* one indium atom on an unsupported 1T-HfSe2 monolayer with two selenium vacancies, one on each side, at the closest possible distance, at the transition state for passing through: r²SCAN+rVV10 distance from the sheet's mid-plane 0.00 angstrom, net atomic charge of In from Bader analysis -0.15 e, d_min(In–Hf) 2.70 angstrom, distortion energy of the sheet 0.60 eV
* amorphous InGaZnO4 generated with a cooling rate of 3 K/ps, O atom (neighbours Ga at 1.80 Å (which has 4 O), Zn at 1.92 Å (4 O), In at 2.09 Å (6 O)), defect-free, quenched sample 2: HSE06 ΔSCF on r²SCAN geometries (remark: not checked against measurements; a learned potential made the glass) O 1s binding energy relative to the average for oxygen in the defect-free film -0.14 eV
* AlMe2(OiPr) adsorbed on dried amorphous SiO2, with strained, exposed Si and 1.4 free OH per nm², coverage 0.69 per nm², intact: rev-vdW-DF2//r²SCAN+rVV10 (remark: the same calculation in r2SCAN+rVV10 missed its lab check; one small patch, and a learned potential made the glass; counts from the monomer, though the vapour can be largely dimers; the surface is metastable, as it has a lower form; at best metastable, as a reacted form is lower in r2SCAN+rVV10) binding energy to the surface (negative if bound) -2.07 eV
* B-Ta2O5 (space group C2/c), Be dopant on a Ta site, with the pure elements as reservoirs: rev-vdW-DF2 with HSE06 band edges (remark: not checked against measurements) formation energy with the Fermi level at midgap 5.51 eV, ground-state defect charge for E_F − E_V = E_g/2 -3 e
* C2H2 adsorbed on Cl-terminated Si(100)-(2×1) with one Cl per dimer atom, coverage 0.85 per nm², intact: ωB97M-V//r²SCAN+rVV10 (remark: not checked against measurements; at best metastable, as a reacted form is lower in r2SCAN+rVV10) binding energy to the surface (negative if bound) -0.15 eV
* AlH3I(ads) + TiI3(ads) → TiHI3(ads) + AlH2I(ads) on Al-terminated γ-TiAl(110): harmonic transition-state theory on RPBE//rev-vdW-DF2 (remark: a bond is so stretched that an adsorbate may be little more than its pieces; the saddle is only one stage's, and another may be higher; DFT didn't follow the whole path) log10 of the forward rate coefficient in s⁻¹ per surface site at 200 °C, for unit coverages of the reactants 7.7, log10 of the forward rate coefficient in s⁻¹ per surface site at 300 °C, for unit coverages of the reactants 8.6, log10 of the forward rate coefficient in s⁻¹ per surface site at 400 °C, for unit coverages of the reactants 9.3, log₁₀(k_−1/s⁻¹), reverse step, per site with θ = 1 for each reacting adsorbate, T = 300 °C 7.6
* cubic OsAl (space group Pm-3m), V_Al–C complex, C next to 4 Os and 1 Al: RPBE on rescaled r²SCAN geometries (remark: not checked against measurements; the lone vacancy reconstructs, with one Os atom moved from its own site to a site of Al) binding energy of interstitial carbon to the vacancy excluding ZPE (positive for attraction) 0.69 eV, C–vacancy binding energy (relative to interstitial C, positive for attraction, with r2SCAN ZPE correction) 0.71 eV
* a-HfO2 between two TiN(001) contacts (5.2 extra O/nm²), N atom (bonded to 1 C at 1.32 Å, 2 Ti at 2.05 to 2.10 Å and 1 Hf at 2.28 Å; bonded to the added C; 1.2 Å outside the electrode's outer plane) at interstitial C (in the electrode's outer plane) in a stack: LAK ΔSCF on r²SCAN geometries (remark: atoms' shifts narrowly missed their lab check; one small model of the interface; the stack has a lower, rebuilt form; includes a wider rearrangement of the stack; atoms move off their sites) N 1s core-level binding energy referenced to E_F and calibrated against one experimental peak 396.88 eV, N 1s core-level shift (CLS) referenced to the mean binding energy within the electrode in the absence of the defect -0.36 eV
* gas-phase dissociative ionization e⁻ + guan → (CH3)2CHNCNCH(CH3)2 + NMe2⁺ + 2 e⁻, parent molecule: the neutral radical of the N,N'-diisopropyl-2-dimethylamidoguanidinato ligand: r²SCAN-D4//ωB97X-D3(BJ) (remark: not checked against measurements; a ground state's spin is unsure; the ion is taken intact, though it has a lower isomer) thermochemical onset at 0 K 9.28 eV
* slab model of the tetragonal HfO2 (001) surface (P42/nmc, free-standing, 6 cation layers), indexed on a 3.6 × 3.6 × 5.2 Å cell, bare: r²SCAN+rVV10 (remark: not checked against measurements) ⟨d_bond⟩ in cation layer 1 from the surface (both faces averaged) 2.039 angstrom, ⟨d_bond⟩ in cation layer 2 from the surface (both faces averaged) 2.101 angstrom, ⟨d_bond⟩ in cation layer 3 from the surface (both faces averaged) 2.123 angstrom
* O-covered Mo(110) (0.50 ML, threefold sites, 2×1), C atom (bonded to O and Ru, and to 3 Mo of the surface) of intact adsorbed tricarbonyl(2,3-dimethylbutadiene)ruthenium, coverage 0.89 per nm²: PBEsol ΔSCF on r²SCAN+rVV10 geometries (remark: its lab check passed, but had no case like this; at best metastable, as a reacted form is lower) C 1s core-level binding energy relative to E_F (calibrated against one experimental peak) 284.87 eV
* surface-fluorinated wurtzite ZnO(10-10), θ(F) = 11.9 nm⁻², ligand transfer F* + SOCl2 → Cl* + SOFCl, which hands Cl to a top Zn atom (originally bonded to 4 F and 1 O), 1.34 nm² cell: r²SCAN+rVV10 (remark: not checked against measurements; the product has a lower form; the surface is metastable, as it has a lower form) overall reaction energy, separated reactants to separated products 0.23 eV, ΔE_des of the gaseous product 0.71 eV
* the gas-phase dissociative ionization e⁻ + VH3 → VH2 + H⁺ + 2 e⁻: r²SCAN-D4//ωB97X-D3(BJ) (remark: not checked against measurements) thermochemical onset at 0 K 15.91 eV
* aqueous oxidation of the Si-Ge bond of SiH-Ge at a corner of a ten-atom cage cut from silicon and capped with H, as on a (111) face, with Si elsewhere (a cluster model of SiGe) by HO2⁻, 3 further explicit waters, etchant at 1 mol/L, multistep oxidation: ωB97M-V/SMD//B3LYP-D4 (remark: this method missed its lab check) relative Gibbs energy of the pre-reactive complex (25 °C, separated reactants as zero) 18.7 kJ/mol, Gibbs energy of activation Δ‡G for TS1 measured from the isolated reactants (formation of the Si-O bond, 25 °C) 34.9 kJ/mol, Gibbs energy of the addition intermediate at 25 °C measured from the isolated reactants 8.9 kJ/mol, ΔG(TS2) vs. separated reactants (Ge–O forming, Si–Ge and O–O breaking, 25 °C) 61.0 kJ/mol, ΔG_PC relative to isolated reactants (T = 25 °C) -385.8 kJ/mol
* Al vacancy on Al-terminated D023 Al3Zr(001), ideal cut, lowest-energy termination: r²SCAN (remark: this method missed its lab check on pure metals' adatoms; this ideal face wouldn't be stable in equilibrium) migration activation energy 0.40 eV, E_a of diffusion, formation energy included, stoichiometric crystal at 300 °C 0.72 eV
* the reaction SiBrI* → SiI* + Br* on Si-terminated hexagonal MoSi2(10-11): rev-vdW-DF2 (remark: this method missed its lab check; the surface itself rearranges) energy barrier for the surface reaction from the adsorbed initial state 0.17 eV
* gas-phase dissociation V(OiPr)⁻ → V⁻ + OiPr: ωB97M-V//ωB97X-D3(BJ) (remark: not checked against measurements) dissociation energy D_0 4.12 eV
* gas-phase reaction NiCl2(CO) → NiCl2 + CO: a collision-limit estimate on ωB97M(2)//PBE0-D3(BJ) (remark: not checked against measurements; a ground state's spin is unsure) upper-bound log10 k(p→∞) at 200 °C, with k in s⁻¹ 9.2, upper-bound log10 k(p→∞) at 300 °C, with k in s⁻¹ 10.4, upper-bound log10 k(p→∞) at 400 °C, with k in s⁻¹ 11.2
* β-Si3N4 (space group P63/m), interstitial H next to interstitial O, in its lowest form at each charge: r²SCAN (remark: not checked against measurements) lowest principal value of the force dipole tensor at defect charge q = +1, Fermi level at the top of the valence band (positive when it dilates the crystal) 3.3 eV, middle principal elastic dipole moment at charge +1, Fermi level at VBM (sign convention: positive expands the crystal) 3.6 eV, largest eigenvalue of the defect force-dipole tensor at charge +1, with the Fermi level at the valence band edge (positive when the defect expands the lattice) 9.1 eV
* clean tantalum (110) surface, ordered monolayer of the carboxylic acid C13H26O2 (R-COOH → RCOO* + ½ H2, R = dodecyl), 5.21 molecules per nm², 2 per cell: r²SCAN+rVV10 on rev-vdW-DF2 geometries (remark: not checked against measurements) substrate work function before coating 5.02 eV
* KCu4Sb2 (space group R-3m), r2SCAN structure: LAK + Boltzmann transport with a constant relaxation time (remark: the same calculation in r2SCAN missed its lab check on Hall coefficients for a constant mean free path; the mean Hall coefficient's sign depends on the scattering that is assumed; so anisotropic that a polycrystal's value can lie far from the mean; numerically unsure, as it hardly conducts in one direction) ordinary Hall coefficient for B ∥ a and ω_cτ ≪ 1 at 295 K (R_H < 0 for electrons) -3.98 ×10⁻¹⁰ m³/C, low-field ordinary Hall coefficient R_H at 295 K for B ∥ c 4.62 ×10⁻¹⁰ m³/C, low-field ordinary Hall constant at 295 K, averaged over field directions (positive if hole-like) -1.11 ×10⁻¹⁰ m³/C
* gaseous Ni(Me-amd)2, Me-amd: N,N'-dimethylacetamidinato: ωB97M-V//PBE0-D3(BJ) electronic ground-state spin multiplicity 1
* 4H-SiC, Ag dopant on a C site, 4H polytype, hexagonal (h) C site, charge +3, no free-carrier scattering, 1e20 defects/cm³: r²SCAN + T-matrix and Boltzmann transport (remark: this method missed its lab check on dopants that give free carriers) avg. phonon-defect scattering rate (ΔM only, f = 2 THz) 1.1 ns⁻¹, avg. phonon-defect scattering rate (ΔM only, f = 3 THz) 7.9 ns⁻¹, avg. phonon-defect scattering rate (ΔM only, f = 4 THz) 50 ns⁻¹, avg. phonon-defect scattering rate (ΔM only, f = 6 THz) 350 ns⁻¹, avg. phonon-defect scattering rate (ΔM only, f = 8 THz) 85 ns⁻¹, avg. phonon-defect scattering rate (ΔM only, f = 12 THz) 74 ns⁻¹
* In0.5Ga0.5As(110) (clean surface), etch step HF(g) → F (on 1 In) + H (on 1 As) (HF splitting its H-F bond, starting over In and As), 1.46 nm² cell: transition-state theory on HSE06-D3(BJ)//r²SCAN+rVV10 (remark: not checked against measurements; the alloy is an ordered stand-in) log₁₀ of the barrier-crossing rate (s⁻¹ per free site) from the gas phase at 250 °C and 1 Torr 4.6, log₁₀ of the barrier-crossing rate (s⁻¹ per free site) from the gas phase at 600 °C and 1 Torr 4.0, log₁₀ of the surface reaction rate constant k (s⁻¹) from the adsorbed state at 25 °C 6.5, log₁₀ of the surface reaction rate constant k (s⁻¹) from the adsorbed state at 250 °C 9.0, log₁₀ of the surface reaction rate constant k (s⁻¹) from the adsorbed state at 600 °C 10.4
* hydrogenated amorphous SiCN with 39 atomic percent hydrogen (simulated as Si36N22C28H54), reaction Si-H + H2O → Si-OH + H2 of one molecule with one Si-H bond, at one 1.49 Å bond picked as typical, with the attacked Si bonded to 1 H and 3 C, and the leaving H to 1 Si: PBE0-D3(BJ) on r²SCAN+rVV10 geometries (remark: the same calculation in r2SCAN+rVV10 missed its lab check on reaction energies; the glass is a bond-switching model) net reaction energy (zero at infinitely separated molecule and glass, byproduct evolved as free gas, exothermic negative) -0.89 eV
* gas-phase reaction Al(iPrCp)3 → Al(iPrCp)2 + iPrCp: a collision-limit estimate on ωB97M(2)//PBE0-D3(BJ) (remark: not checked against measurements) upper-bound log10 k(p→∞) at 200 °C, with k in s⁻¹ -8.9, upper-bound log10 k(p→∞) at 300 °C, with k in s⁻¹ -3.5, upper-bound log10 k(p→∞) at 400 °C, with k in s⁻¹ 0.3
* gas-phase ion-pair dissociation e⁻ + SeOCl2 → SeOCl⁺ + Cl⁻ + e⁻: PBE0-D3(BJ)//ωB97X-D3(BJ) (remark: not checked against measurements) thermochemical onset at 0 K 8.33 eV
* amorphous 3:1:2 indium-gallium-zinc oxide, O atom (bonded to 2 In and 2 Zn; 3.10 Å from the defect) at an O vacancy holding one H (charge +1; as H on metal; the missing O was bonded to 2 In and 2 Zn; nearest metals Zn at 1.9 Å, In at 2.1 Å, In at 2.9 Å, Zn at 3.1 Å and Ga at 3.1 Å): HSE06 on r²SCAN geometries (remark: such values missed their lab check; a learned potential made the glass; the sign means little, as η is near 1) ¹⁷O C_Q -0.79 MHz
* the reaction TiI4* → TiI3* + I* on Si/Ti-terminated Ti5Si3(0001): rev-vdW-DF2 (remark: this method puts whole depositions too far uphill; the program warned about an electronic state) energy of reaction with all species adsorbed separately -2.18 eV
* pristine W(110), reaction HfCp(NMe2)3 → C11H22HfN3* + H* (by C-H scission; HfCp(NMe2)3 = (cyclopentadienyl)tris(dimethylamido)hafnium) at a full inhibitor layer of 3-hexyne (bound by hexyne → C6H9* + ½ H2; 3.4 per nm²), less one molecule per cell,, 1.48 nm² cell, gas at 10 Pa: transition-state theory on rev-vdW-DF2//r²SCAN+rVV10 (remark: not checked against measurements; assumes that the H is carried off; with estimated vibrations) log10 of the net rate per site in s⁻¹ at 150 °C, ignoring competing reactions -6.9, log10 of the net rate per site in s⁻¹ at 250 °C, ignoring competing reactions -6.9, log10 of the net rate per site in s⁻¹ at 350 °C, ignoring competing reactions -6.9
* gaseous AlCl3, name: aluminium trichloride: ωB97X-D3(BJ) zero-point vibrational energy (ZPVE) 0.134 eV
* cassiterite (SnO2), N dopant on an O site, charge +2, spin 1/2, about C1 symmetry, nucleus: O with 3 Sn at 2.07 to 2.09 Å, 2.55 Å from the atom with the most spin: HSE06 (remark: this charge is never the stable one) PAW-sphere p spin population of the atom 0.042 electrons